Computed values

With r²SCAN ΔSCF on r²SCAN+rVV10 geometries, we obtain for an N atom (bonded to H, N and C; donating an H bond to O) of intact adsorbed benzotriazole on a-HfO2 (6.7 OH/nm²) (coverage 0.84 per nm²) (remark: its lab check passed, but had no case like this; one small patch, and a learned potential made the glass) a N 1s core ionization energy (relative to the vacuum level of the surface with no adsorbate, calibrated using one experimental peak) of 405.75 eV.
Calculations on the reaction Ru(C6H6)(chd) → Ru(C6H6)* + chd (with further changes of bonds; Ru(C6H6)(chd) = (benzene)(1,3-cyclohexadiene)ruthenium) on methylated amorphous SiO2 (a model of SiOCH), with 2.8 Si-CH3 and 1.4 OH per nm² (1.45 nm² cell) with optB88-vdW//r²SCAN+rVV10 (remark: not checked against measurements; one patch of a glass that a learned potential made; other bonds change too; the slab may have a lower form) yield a reaction energy from the separated reactants to the separated products of 1.12 eV.
Calculations on an O atom (bonded to 2 In and 2 Zn; 3.42 Å from the defect) at an O vacancy (charge +2; the missing O was bonded to 1 In and 3 Zn; nearest metals In at 2.1 Å, Zn at 2.3 Å, Zn at 2.7 Å, Zn at 3.1 Å and Zn at 3.2 Å) in amorphous indium-zinc oxide (1:3 In:Zn) with LAK on r²SCAN geometries (remark: such values missed their lab check; a learned potential made the glass) yield a C_Q (e²qQ/h) of ¹⁷O of -1.54 MHz.
With r²SCAN+rVV10, we obtain for GaMe3 adsorbed on chlorinated rutile TiO2(110), with 2.6 terminal Cl and 2.6 bridging Cl per nm² (coverage 0.87 per nm², intact) (remark: at best metastable, as a reacted form is lower in r2SCAN+rVV10) a deformation energy of the substrate of 0.38 eV, a ΔE_def of the adsorbate of 0.33 eV, an adsorbate-surface interaction energy relative to the deformed fragments of -1.62 eV and a nonlocal dispersion contribution to the adsorption energy of -0.42 eV.
Calculations on Ru(tmm)(CO)3* → Ru(CO)3* + tmm* on the Ru(10-15) surface (tmm: trimethylenemethane) with optB88-vdW//rev-vdW-DF2 (remark: this method puts whole depositions too far uphill) yield a reaction energy relative to isolated adsorbed species, without coadsorbate interactions of -0.87 eV.
Calculations on the reaction SiHCH3* → CH3* + SiH* on Cu(111) with rev-vdW-DF2 yield a stretched C-Si bond length in the TS geometry (bond breaking) of 2.79 Å, an abs(ν_imag) at the TS, rigid slab of 107 cm-1, a net atomic Bader charges summed over the adsorbate in the transition state of 0.13 e and a zero-point energy correction to the forward activation energy of -0.04 eV.
Calculations on the surface reaction MoO2Cl2_ads → MoO2Cl_ads + Cl_ads on Mo(110) with 10.7 × 10¹⁴ cm⁻² of preadsorbed H (1.12 nm² cell) with r²SCAN+rVV10//rev-vdW-DF2 (remark: the same calculation in rev-vdW-DF2 missed its lab check on clean surfaces' barriers; the layer rearranges into a higher form than its reference, and a lower one may exist; it may split as it lands) yield a reaction barrier measured from the adsorbed reactant of 0.47 eV.
With r²SCAN+rVV10, we obtain for the reaction SiMe3(NMe2) → SiMe3* + NMe2* (dissociative adsorption) on bare GaAs(110) (1.35 nm² cell) (remark: this method missed its lab check on barriers) an activation barrier relative to the adsorbed state of 1.34 eV, an E_TS − E(separated reactants) of 0.28 eV, an activation energy for the back reaction of 0.86 eV and a max(E_j − E_i) over all states i and later states j of the reaction path of 1.34 eV.
Calculations on the aqueous conversion of [TaF2(OH)4]⁻ (octahedral, singlet) to [TaOF2(OH)2(H2O)]⁻ (octahedral, singlet) (balanced by liquid water) with ωB97M-V/SMD//B3LYP-D4 with no outer waters (remark: not checked against measurements) yield a standard ΔG at 25 °C of -0.2 kJ/mol.
Calculations on an O atom (bonded to 2 In and 1 Ga; to 3 In and 1 Ga without the defect; 3.19 Å from the defect) at interstitial H (charge -1; as a hydroxyl; nearest metals Zn at 2.5 Å, In at 2.7 Å, In at 2.7 Å, Ga at 2.9 Å and Ga at 3.6 Å) in low-density amorphous InGaZnO4 (4.75 g/cm³) with LAK on r²SCAN geometries (remark: such values missed their lab check; a learned potential made the glass; it may ionize in a larger cell; metals trap two of the electrons, and in HSE06 such forms are almost never as stable as charge +1; the sign means little, as η is near 1) yield a C_Q (e²qQ/h) of ¹⁷O of -4.32 MHz.
Calculations on one CH4 molecule in organosilicate glass (SiCOH) with 25% of its bridges as Si-CH2-Si (Si32C16O48H32 model) with PBE0-D3(BJ) on r²SCAN+rVV10 geometries (remark: not checked against measurements; the glass is a bond-switching model; in some cells one of the path's saddles is unconfirmed, so the barrier may be too low) yield a median of E_TS − E_gas for permeation over 5 cells (TS: highest point of the easiest path through the glass, gas: free-gas reference state) of 0.82 eV and an overall diffusion barrier along the optimal minimum-energy path (MEP) through the glass, referenced to the lowest-energy site (5-cell median) of 1.13 eV.
Calculations on the initial uptake of MoCl5 after the inhibitor ethanol (100 Pa; a full layer wherever it stays) on bare Mo(110) against amorphous Si3N4 having 4.3 NH2 and 4.3 NH sites per nm² (precursor at 10 Pa) with transition-state theory on r²SCAN+rVV10 (no better than guessing on published processes) (remark: this method missed its lab check on sticking probabilities; first steps on ideal surfaces, not a film's selectivity; one patch of a glass that a learned potential made; the slab has a lower form; this approach missed its lab check on selectivity; uptake on Mo(110) is rough; uptake on Si3N4 is rough) yield a log10 of the Mo(110)/Si3N4 uptake rate ratio at 250 °C of 0.0, a log10 of the Mo(110)/Si3N4 uptake rate ratio at 400 °C of 0.1 and a log10 of the Mo(110)/Si3N4 uptake rate ratio at 550 °C of 0.5.
With r²SCAN ΔSCF on r²SCAN+rVV10 geometries, we obtain for a surface Al atom (bonded to 6 Ru and 2 Al, and to F of the adsorbate; level with the adsorbate-free surface's top heavy atom; one of 2 alike) beside reacted F2 (split into 2 × F (on Al and Ru)) on clean RuAl(110) surface (coverage 1.00 per nm²) (remark: its lab check passed, but had no case like this; its calibration, in a metal, may not carry over; other products may be lower) an Al 2p3/2 binding energy (referenced to the Fermi level, calibrated to one measured line) of 72.32 eV.
With ωB97M-V//ωB97X-D3(BJ), we obtain for the gas-phase ion-pair formation e⁻ + RhO(OH) → Rh(OH)⁺ + O⁻ + e⁻ (remark: not checked against measurements; unsure, as CCSD(T) disagrees; a ground state's spin is unsure) a thermochemical onset at 0 K of 10.81 eV.
Calculations on BuNH2 adsorbed on Si(100)-(2×1), with one OH and one H on each dimer, and every OH on the same side of the row (coverage 0.85 per nm², intact) with ωB97M-V//r²SCAN+rVV10 (remark: not checked against measurements) yield an adsorbate binding energy E_b (more negative = stronger binding) of -0.89 eV.
With optB88-vdW//rev-vdW-DF2, we obtain for SiCl2N(C(CH3)(NCH(CH3)2))(CH(CH3)2) adsorbed on Ni-terminated δ-Ni2Si(100) (axes b < a < c) (remark: the same calculation in rev-vdW-DF2 missed its lab check) a formation energy with gas-phase CH4, NH3, SiH4, HCl and H2 molecules as reference of 2.00 eV.
Calculations on the gas-phase reaction LaCl2(OH) → LaCl2 + OH with a collision-limit estimate on CCSD(T)//PBE0-D3(BJ) (remark: not checked against measurements) yield an upper bound on log10(k∞/s⁻¹) at 200 °C of -41.8, an upper bound on log10(k∞/s⁻¹) at 300 °C of -31.6 and an upper bound on log10(k∞/s⁻¹) at 400 °C of -24.4.
With PBEsol on rescaled r²SCAN geometries, we obtain for a freestanding [110]-oriented nanowire, 0.95 nm in diameter, of intermetallic CuAl2 [I4/mcm, #140] (42 atoms per repeat, as Al28Cu14) (remark: this method missed its lab check on elements' work functions) a work function of 4.24 eV.
Calculations on the reaction O-H* + AlMe3 → O-AlMe2* + CH4 (AlMe3 = trimethylaluminium) at a full inhibitor layer of acetic acid (bound by AcOH + OH* → C2H3O2* + H2O; 5.4 per nm²) on a-Al2O3 (7.2 OH/nm²) (1.11 nm² cell, gas at 10 Pa) with transition-state theory on rev-vdW-DF2//r²SCAN+rVV10 (remark: not checked against measurements; from a constrained structure, not a true saddle; one patch of a glass that a learned potential made; the reference layer relaxed to a lower form; the slab has a lower form; with estimated vibrations) yield a log10 of the net rate per site in s⁻¹ at 150 °C, for this reaction in the absence of competing ones of -4.9, a log10 of the net rate per site in s⁻¹ at 250 °C, for this reaction in the absence of competing ones of -4.3 and a log10 of the net rate per site in s⁻¹ at 350 °C, for this reaction in the absence of competing ones of -3.8.
Calculations on the gas-phase reaction GeMe2Cl2 → GeMeCl2 + Me with PBE0-D3(BJ) yield an enthalpy of bond dissociation at 298 K of 322.1 kJ/mol and a reaction entropy change at 298 K, 1 bar of 168 J/(mol K).
With PBE0-D3(BJ)//ωB97X-D3(BJ), we obtain for the gas-phase protolysis Ru(C2H5)Cp(CO)2 + CH3OH → Ru(CH3O)Cp(CO)2 + C2H6 (remark: the same calculation in ωB97M-V missed its lab check on transition metals' reaction enthalpies) an enthalpy change of the reaction at 298 K of 13.9 kJ/mol.
With r²SCAN, we obtain for interstitial Na in amorphous InGaZnO4 (charge +1, mean over cells) (remark: a learned potential made the glass) a Bader charge on the sodium (Na) atom before migration of 0.88 e, a net spin moment at the start of migration of 0 Bohr magnetons, a nearest-neighbour distance of Na in the initial state of migration of 2.24 Å and a glass strain energy at the initial minimum of the migration path of 0.89 eV.
With LAK on r²SCAN geometries, we obtain for an O atom (bonded to 3 In and 1 Zn; 2.58 Å from the defect) at interstitial H (charge -1; as H on metal; nearest metals In at 1.8 Å, Zn at 2.1 Å, In at 2.6 Å, Zn at 2.8 Å and In at 3.0 Å) in amorphous In-Ga-Zn-O (In:Ga:Zn = 4:1:1) (remark: such values missed their lab check; a learned potential made the glass; usually not the lowest form at this charge) a C_Q (e²qQ/h) of ¹⁷O of 2.19 MHz.
Calculations on the polar dissociation of an isolated H2NO molecule to NH2⁺ and O⁻ by electron impact with ωB97M-V//ωB97X-D3(BJ) (remark: not checked against measurements) yield a thermochemical onset at 0 K of 13.55 eV.
Calculations on Y3PbC [Pm-3m] (r2SCAN structure) with HSE06 yield an average Fermi velocity of 5.15 ×10⁵ m/s.
Calculations on the fourth transition state in the aqueous cleavage of the Si-N bond of Si(NHSiH3)2F-NHSiH3 (a cluster model of silicon nitride) by water (helped by ethylenediamine) (3 further explicit waters, etchant at 1 mol/L, associative path; at this point: Si-N breaks and H transfer) with B3LYP-D4/C-PCM yield a distance between the central Si and the leaving N of 2.147 Å and an absolute value of the imaginary frequency of 816 cm-1.
With HSE06 (relaxed in HSE06), we obtain for an O vacancy occupied by a single H atom in amorphous In-Ga-Zn-O (In:Ga:Zn = 1:3:6) (Fermi level at the conduction band minimum, against ½O2 and ½H2) (remark: a learned potential made the glass; not checked against measurements) a formation energy spread (1σ) over sites at charge +1 of 0.35 eV.
Calculations on ZrO2 (Pca2₁) doped with Ge at 3.12% of the cation sublattice (stress-free, one quasi-random Zr31GeO64 cell, uniform polarization reversal through the tetragonal structure) with r²SCAN+rVV10 (remark: not checked against measurements) yield a polarisation switching barrier of 21.9 meV per formula unit, an energy of the polarization-reversed state with respect to the starting state, for a fixed dopant arrangement of 0.1 meV per formula unit and a spontaneous polarisation along c, taken as half the switched charge of 48.9 μC cm⁻².
Calculations on the nearest metal to an H on metal at an O vacancy holding two H (charge 0) in amorphous indium-gallium oxide (3:1 In:Ga) with r²SCAN (remark: such values missed their lab check; a learned potential made the glass) yield a ⁷¹Ga nuclear quadrupole coupling constant C_Q (mean absolute value, 6 sites with Ga in that position) of 21.6 MHz, a ⁷¹Ga nuclear quadrupole coupling constant C_Q (smallest absolute value, 6 sites with Ga in that position) of 12.4 MHz, a maximum absolute ⁷¹Ga quadrupolar coupling constant C_Q among 6 sites where that atom is Ga of 34.0 MHz and a 1σ variability of the ⁷¹Ga QCC magnitude (C_Q) among 6 Ga sites of 10.0 MHz.
With RPBE//r²SCAN+rVV10, we obtain for the reaction N-H* + MgCp2 → N-Mg(C5H5)* + CpH (first ligand exchange) on AlN(10-10) surface terminated by one NH2 per top-layer Al and one H per top-layer N (0.93 nm² cell) (remark: not checked against measurements) an energy of adsorption before reaction, with negative values for bound states of 0.72 eV, a reaction energy from separated reactants to separated products of 0.50 eV, a reaction energy for the lowest-energy site found, between separated reactants and separated products of 0.35 eV, a reaction energy to the adsorbed product state, referenced to the separated reactants, before desorption of 1.28 eV and an energy needed to release the adsorbed product into the gas phase of -0.77 eV.
Calculations on the etch step (*N)3Si(NH2) + HF(g) → (*N)3SiF + NH3(g) (HF replacing NH2, with a neighbouring group of the surface as the proton's relay) on (10-10) face of beta-Si3N4 carrying 4.5 NH2 and 4.5 NH groups per square nanometer (1.32 nm² cell) with r²SCAN+rVV10 yield a vacuum-aligned HOMO level of the starting slab of -4.84 eV, a position of the slab's lowest empty level prior to reaction, with the vacuum level set to zero of -0.72 eV, a top of the slab's occupied states relative to vacuum at the end of the step, with any evolved gas removed of -5.03 eV and an E_LUMO of the reacted slab (E_vac = 0, any gas product removed) of -0.74 eV.
With r²SCAN+rVV10, we obtain for a normal Al-O bond near the interface of amorphous Al2O3 on bixbyite In2O3(001) (0.4 Å into the amorphous Al2O3 from interface 1, total charge 0, reaction: Al-O + H2O → Al-OH + H-O) (remark: one path at one site in one model; the bonds that change differ from those named; not checked against measurements) an initial-state energy, E_IS, with the lone neutral site and H2O in the gas phase as the energy zero of -0.16 eV, a relative energy of the transition state (zero: separated neutral site and H2O gas molecule) of 1.08 eV and a relative energy of the final state (zero: separated neutral site and H2O gas molecule) of 0.12 eV.